Task: estimate the r²SCAN ΔSCF on r²SCAN+rVV10 geometries result for a surface Hf atom (bonded to 6 O, and to O of the adsorbate; 0.9 Å below the adsorbate-free surface's top heavy atom; one of 3 alike) beside reacted dicobalt hexacarbonyl tert-butylacetylene (rearranged) on clean (-111)-oriented monoclinic HfO2 surface (adsorption density 0.76 nm⁻²) (remark: its lab check passed, but had no case like this; other products may be lower; less sure for a transition metal in a compound).
Answer: initial-state term of ΔEB(Hf 4f7/2) relative to the substrate line 0.10 eV

Q: What does r²SCAN give for a rhenium-on-aluminum substitution (Re_Al) in ordered In0.25Al0.75As in P-43m (alloy with ordered site occupancies) (remark: the spin is unsure)?
A: The number of unpaired electrons in the +2 charge state is 2, the number of unpaired electrons in the +1 charge state is 1, the number of unpaired electrons in the 0 charge state is 0.0, the number of unpaired electrons in the -1 charge state is 1, the μ_Re in the PAW sphere at defect charge state q = +2 is 1.46 Bohr magnetons and the μ_Re in the PAW sphere at defect charge state q = +1 is 0.73 Bohr magnetons.

Task: estimate the HSE result for the silicon-nitrogen pair (Si_Zr–N_O) in baddeleyite (zirconia) (charge +2, spin 1/2, on the O site with 3 Zr at a mean 2.09 Å, about C1 symmetry, nucleus: Si with 4 O at 1.71 to 1.79 Å and 1 N at 1.84 Å, part of the defect, 1.84 Å from the atom with the most spin).
Answer: spin density integrated over the atom's Voronoi cell -0.002 electrons, net s-electron spin within the atom's projector augmented-wave sphere -0.003 electrons, p contribution to the site's PAW-sphere spin magnetisation -0.005 electrons and Nd↑ − Nd↓ in the atom's PAW sphere 0.001 electrons

Task: estimate the r²SCAN+rVV10//rev-vdW-DF2 result for the elementary step *SiClF → *SiF + *Cl on tetragonal-phase MoSi2(110) with mixed Mo/Si termination (remark: not checked against measurements).
Answer: energy change of the surface reaction, each species adsorbed on its own -0.13 eV

Task: estimate the optB88-vdW//rev-vdW-DF2 result for adsorbed cyclo[C(CH3)(SiH3)CHCHCHCH] → adsorbed methylcyclopentadienyl + adsorbed SiH3 on HfSi(210), Si-terminated, axes b < c < a (remark: the same calculation in rev-vdW-DF2 missed its lab check).
Answer: activation energy from the adsorbed reactant 0.39 eV and saddle-point energy with respect to the gaseous reactant -1.54 eV

Task: estimate the RPBE//r²SCAN+rVV10 result for a neutral Be atom on Ga's site in (2×2) reconstruction of clean GaAs(111)A (A = 1.66 nm² per surface cell) (remark: r2SCAN+rVV10 missed its lab check; a carrier lies partly on the slab's underside).
Answer: segregation energy from the fifth atomic layer to the top atomic layer (negative if favourable) 0.26 eV and E_seg (atomic layer 5 → 3, negative if favorable) -0.01 eV

Task: estimate the B3LYP-D4/C-PCM result for hydrolytic Si–O bond scission of Si(OH)3-OH by H3O⁺ in aqueous acid (with 1 more explicit water and 1 M etchant, adduct-forming associative path) (remark: this method missed its lab check; with so few waters the barrier may be far off).
Answer: Gibbs free energy increase at 25 °C between the two points that define the ωB97M-V barrier 66.6 kJ mol⁻¹

Task: estimate the r²SCAN+rVV10 result for a gain peak (mostly the symmetric C-H stretch of CH3 bonded to Si; the lower in wavenumber of 2 such) in the infrared difference spectrum (after less before, reacting groups only, field normal to the surface, 20 cm-1 line width) of the step O-H* + SiMe3(NMe2) → O-SiMe3* + HNMe2 on Si0.5Ge0.5(100) in which the dimer Si carries OH and the dimer Ge carries H, alternating sides along the row (in-plane cell area of 1.2 nm²) (remark: one random arrangement of the alloy; the product may have lower forms).
Answer: harmonic wavenumber 2992 cm-1

Q: What does ωB97M-V/SMD//B3LYP-D4 give for the aqueous cleavage of the Si-C bond of Si(OH)3-CF3 (a cluster model of a low-k film, as made or after a plasma) by HF (3 further explicit waters, etchant at 1 mol/L, associative path) (remark: this method missed its lab check; the change with temperature is unreliable)?
A: The maximum Gibbs energy rise from the reactants or any minimum to a later transition state at 80 °C is 88.2 kJ mol⁻¹ and the log10 of the per-bond transition state theory rate in s⁻¹ at 80 °C in 1 M etchant is -0.2.

Task: estimate the ωB97X-D3(BJ) result for an intermediate minimum on the potential energy surface for the gas-phase ligand exchange BBr3 + AlI3 → BBr2I + AlBrI2 (singlet state, after bond formation but before bond cleavage).
Answer: scissile B–Br bond distance 2.12 Å, B-Br Mayer bond order (bond broken by the reaction) 0.81, scissile Al–I bond distance 2.59 Å, Al-I Mayer bond order (bond broken by the reaction) 0.78, distance between the B and I atoms that become bonded in the reaction 2.31 Å and Mayer bond order of the new B–I bond made by the reaction 0.83

Q: What does HSE06 on r²SCAN geometries give for Be on B's site at the perfect screw dislocation in BN in F-43m (Burgers vector 1/2⟨110⟩, line along ⟨110⟩, lowest core structure found, one defect per 10.2 Å of line) (remark: not checked against measurements)?
A: The most stable charge state at the dislocation core with the Fermi level at mid-gap is -1 e, the ground-state charge of the defect in bulk material away from the dislocation, EF at the middle of the band gap is -1 e and the bulk defect level (0/-1) above Ev is 0.23 eV.

Q: What does RPBE give for C diffusion along the coincidence interface of Ir(111) with Ti-terminated TiN(111) (matched at 16:13 surface cells, rotated by 13.9°, TiN strained by 0.8% and 0.8%) (remark: the same calculation in r2SCAN missed its lab check; an idealized interface; metastable, as the host can rebuild around the defect)?
A: The ΔE for moving the solute from its most stable bulk Ir site to the segregation site (negative = downhill) is -2.00 eV.

Q: What does r²SCAN on HSE06 geometries give for the zirconium-hafnium pair (Zr_Al–Hf_Al) in wurtzite aluminum nitride in P6_3mc (charge 0, spin 1, about Cs symmetry, nucleus: N with 3 Al at 1.89 to 1.90 Å, 1 Hf at 2.10 Å and 1 Zr at 2.79 Å, 2.79 Å from the atom with the most spin) (remark: the ground state is unsure)?
A: The CQ(¹⁴N) is -1.06 MHz and the spin density integrated over the atom's Voronoi cell is 0.089 electrons.

Task: estimate the r²SCAN result for a substrate-free layer, 1.14 nm thick, parallel to the (111) plane of tantalum nitride in Fm-3m (9 atomic layers, symmetric Ta termination).
Answer: N(EF) 0.430 states/(eV atom)

Q: What does r²SCAN give for the titanium-magnesium pair (Ti_Hf–Mg_Hf) in ordered Hf0.5Zr0.5O2 in Pc (polar o-phase, (001) planes stacked Hf/Zr/Hf/Zr, q = -2) (remark: such values missed their lab check)?
A: The O 1s binding-energy shift from the defect-free crystal in the initial-state approximation (average of 2 atoms 3.0 Å from the defect center) is -0.62 eV, the initial-state O 1s core-level binding energy shift relative to the pristine crystal for an atom 3.2 Å from the defect center is -0.19 eV, the initial-state O 1s core-level binding energy shift relative to the pristine crystal for an atom 3.7 Å from the defect center is -0.23 eV, the initial-state O 1s core-level binding energy shift relative to the pristine crystal for an atom 3.8 Å from the defect center is -0.69 eV, the initial-state O 1s core-level binding-energy shift relative to the perfect crystal (single atom 3.9 Å from the defect center, lower value of the 2 inequivalent sites at that distance) is -0.35 eV and the initial-state O 1s core-level shift (CLS, binding-energy scale) from pristine bulk for one atom in the shell 3.9 Å from the defect center, higher in value of the shell's 2 site classes is -0.25 eV.

Q: What does RPBE//rev-vdW-DF2 give for Si3H8* → SiH3SiH2SiH2* + H* on F-precovered, Si-terminated Mo3Si(110) (14.8 F/nm²) (in-plane cell area 1.35 nm²) (remark: the layer has a lower arrangement that the search missed; the surface itself rearranges; counts from the reactant's rearranged layer; the top may be too high, as its layer is in a higher form than the reactant's; may include a further rebuilding of the surface; it binds differently on the clean surface)?
A: The ΔΔE_TS (covered − clean, each vs. gas phase) is 2.36 eV.

Task: estimate the r²SCAN result for interstitial H (charge -1; with two electrons trapped on metals) in amorphous In-Ga-Zn oxide (In:Ga:Zn = 2:1:3) (remark: not checked against measurements; a learned potential made the glass; with the core hole its sign may differ; most sites may ionize in a larger cell; some sites aren't minima in HSE06; most sites include a lasting rearrangement of the glass; most sites are probably less stable than at charge +1).
Answer: O 1s initial-state core-level shift, 1σ across 29 sites, per-site mean over non-hydroxyl O within 4 Å of the defect, relative to the same atoms without the defect 0.10 eV

Task: estimate the r²SCAN result for an O atom (bonded to 1 In, 1 Ga and 2 Zn; 3.09 Å from the defect) at an O vacancy holding one H (charge -1; as H on metal; the missing O was bonded to 1 In, 1 Ga and 2 Zn; nearest metals Ga at 1.7 Å, Zn at 1.9 Å, In at 2.1 Å, Zn at 2.2 Å and Zn at 3.4 Å) in amorphous InGaZnO4 (cooled at 270 K/ps) (remark: such values missed their lab check; a learned potential made the glass; metals trap two of the electrons, and in HSE06 such forms are almost never as stable as charge +1).
Answer: ¹⁷O quadrupole coupling C_Q (eQV_zz/h) 3.94 MHz and electric field gradient asymmetry parameter 0.60

Q: What does PBE0-D3(BJ)/SMD//B3LYP-D4 with 12 explicit outer waters give for the aqueous equilibrium [GeCl(H2O)2]⁺ ⇌ [GeCl(OH)(H2O)] + H⁺ (remark: the same calculation in ωB97M-V/SMD missed its lab check; the method's mean absolute error on like measurements is 2.2 log units)?
A: The pKa (25 °C) is 1.2.

Task: estimate the rev-vdW-DF2 result for the band of the symmetric Si-Cl stretch of Cl bonded to Si (mixed with the motion of the slab's own bonds; Si-Si stretch of Si bonded to three Cl and Si; the lower in wavenumber of 2 such; one mode per cell) at the reacting site after the step SiHCl3(g) → SiCl3* + H* (at the two atoms of one dimer (bare Si and bare Si)) on clean 2×1-reconstructed Si(001) surface (in-plane cell area of 2.4 nm²) (remark: not checked against measurements; the product may have lower forms; less sure, as it couples to atoms that were held).
Answer: integrated IR absorption intensity per cell, polarised along the surface normal 4.5 km/mol

Q: What does RPBE//r²SCAN+rVV10 give for the reaction O-H* + Y(MeCp)3 → O-Y(MeCp)2* + MeCpH (first ligand exchange) on α-Al2O3(0001) hydroxylated to 15.3 bridging OH/nm² (in-plane supercell area of 1.37 nm²) (remark: not checked against measurements; a ligand has slipped in that state)?
A: The adsorption energy E_ads of the reactant (negative = exothermic) is 1.53 eV.

Q: What does HSE give for a gallium-on-phosphorus substitution (Ga_P) in zinc-blende indium phosphide (charge 0, spin 1, about C3v symmetry, nucleus: Ga with 4 In at 2.54 to 2.69 Å, part of the defect and with the most spin) (remark: the ground state is unsure; the isotropic part lacks core polarization)?
A: The principal value of A(⁶⁹Ga) closest to zero is -45.7 MHz, the gallium-69 hyperfine parameter along the principal axis of second-strongest coupling is -45.7 MHz and the largest-magnitude principal value of the ⁶⁹Ga hyperfine tensor is -179 MHz.

Q: What does HSE06 on r²SCAN geometries give for a Ga atom (bonded to 4 O; 3.50 Å from the defect) at an O vacancy holding one H (charge +1; as H on metal; the missing O was bonded to 3 Ga; nearest metals Ga at 1.9 Å, Ga at 2.0 Å, Ga at 2.1 Å, Ga at 3.0 Å and Ga at 3.5 Å) in amorphous ternary oxide containing gallium and zinc in a mole ratio of 5 to 1 (remark: such values missed their lab check; a learned potential made the glass)?
A: The gallium-71 quadrupolar coupling C_Q is -18.9 MHz.

Q: What does r²SCAN give for a gadolinium-on-magnesium substitution (Gd_Mg) in ordered Mg0.5Zn0.5O in Pmc2_1 (alloy with ordered site occupancies)?
A: The net atomic charge of Gd from Bader analysis, defect charge state +1 is 2.10 e.

Q: What does transition-state theory on r²SCAN+rVV10 give for the reaction Si-CH3 + HBr → Si-Br + CH4 of one molecule with one Si-CH3 bond in organosilicate glass (SiCOH) with CH3/Si = 1/3 (Si30C10O55H30 model) (scission of a representative 1.83 Å bond, with 3 O and 1 C around the attacked silicon and 3 H and 1 Si around the leaving carbon, whose other bonds lie 109°, 111° and 112° from it) (remark: not checked against measurements; the glass is a bond-switching model; no tunnelling or back reaction)?
A: The log₁₀ A (pre-exponential factor A in s⁻¹, with zero-point correction, 900 °C) is 12.1.

Q: What does r²SCAN+rVV10 give for the m-WO3(001)-supported Ru_2 cluster (bare support) (lowest total energy among the structures sampled, no cluster-surface reaction) (remark: this method missed its lab check; an atom lies within the surface)?
A: The binding energy per atom relative to isolated adatoms (positive = bound) is 0.34 eV, the adatom detachment energy (one atom, final state an isolated adatom) is 0.67 eV, the energy per atom above the bulk-metal reference is 2.74 eV and the Eb = (E_slab + n E_atom − E_cluster/slab)/n is 3.93 eV.

Task: estimate the HSE06 ΔSCF result for an added Sb atom (bonded to 3 N at 2.11 to 2.43 Å and 1 Si at 2.62 Å; 6.5 Å into the amorphous Si3N4 from the interface) at a Si dangling bond (backed by three N) with Sb in place of the Si (charge -2; 6.5 Å into the amorphous Si3N4 from the interface) in a stack of SiO2/Si3N4 stack (remark: atoms' shifts narrowly missed their lab check; one small model of the interface; the defect has rebonded away from its first site).
Answer: Sb 3d binding energy measured from the amorphous Si3N4 valence-band maximum minus that of gaseous SbH3 measured from the vacuum level -9.46 eV

Q: What does HSE give for O on N's site with added H near the interface of Al2O3 on Al0.25Ga0.75N(0001) (3.6 Å from the Al2O3/Ga-face Al0.25Ga0.75N(0001) interface (interface 1), on the Al0.25Ga0.75N side) (remark: one site in one model; the passivant doesn't stay bonded at the defect; this method missed its lab check)?
A: The Fermi-contact term A_iso for H-1, atom of highest spin density, q = +1 is 1128.0 MHz.

Task: estimate the r²SCAN result for an O atom (bonded to 1 In, 1 Ga and 1 Zn; 1.52 Å from the defect) at interstitial H (charge +1; as a hydroxyl; nearest metals Ga at 2.3 Å, In at 2.5 Å, In at 2.5 Å, Ga at 2.6 Å and Ga at 2.8 Å) in In-Ga-Zn oxide (amorphous, 1:4:1 metal atomic ratio) (remark: not checked against measurements; a learned potential made the glass; without the cell's charged background, about 0.2 eV higher per unit of positive charge; with the core hole its sign may differ).
Answer: initial-state O 1s binding energy relative to the average for oxygen in the defect-free film 0.32 eV and initial-state ΔBE(O 1s) vs. the same atom without the defect 0.59 eV

Q: What does HSE06 on r²SCAN geometries give for Si3Ge:As (P-4m2, [As] = 3.8×10²⁰ cm⁻³, 1.04% of Si sites) (ordered alloy, periodic neutral dopants, site beside 2 Si and 2 Ge, undoped r2SCAN lattice, site symmetry mm2, no SOC) (remark: this method missed its lab check; another form is close in energy, and other methods may prefer it)?
A: The optical mass m_opt of the unperturbed host bands filled to the same electron concentration is 0.422 mₑ and the unscreened plasmon energy of the undoped host at matched electron density in the rigid-band approximation (RBA) is 1.11 eV.

Task: estimate the HISS result for a Si dangling bond (backed by three O) with As in place of the Si near the interface of SiO2 on Si0.75Ge0.25(110) strained to Si (4.3 Å into the amorphous SiO2 from interface 2) (remark: one site in one model; shallow levels aren't counted).
Answer: stable charge from the valence band maximum to the conduction band minimum of Si0.75Ge0.25 0.00 e

Task: estimate the GGA-PBEsol result for Y segregated at the Σ9 (221)[1-10] symmetric tilt grain boundary in bcc Mo (Γ = 1/0.89 atoms/nm²) (remark: only its sign in r2SCAN was checked against measurements).
Answer: effect of solute on work of separation, per solute atom, Rice-Wang (positive = cohesion-enhancing, negative = embrittling), ground-state solute site on either fracture surface -1.14 eV